First-principles data

Calculations on a Cl-for-O substitution (next to 3 Lu) in ScLuLa2O6 in P-6m2, hexagonal (1 out of 24) with hybrid DFT (HSE06) (remark: doubtful: the cell, or its vacuum, may be too small for this result) yield a theoretical widest gap near the Fermi level of 2.325 eV and a theoretical gap between filled and empty levels of 1.859 eV. With DFT (PBEsol), we obtain for a (100)-oriented surface of In2Au3Pd in C2/m, monoclinic (11.9 Å thick film) a surface energy of 1.1 J/m². With DFT (r2SCAN), we obtain for the neutral Br self-interstitial in LiBrF4 in I-4, tetragonal (48-atom supercell, referenced to the pure elements) a formation energy of 2.1 eV. With SevenNet-l3i5 (machine-learned potential), we obtain for Sc2SiGeO7 in Imma, orthorhombic a formation energy of -2.8 eV per atom.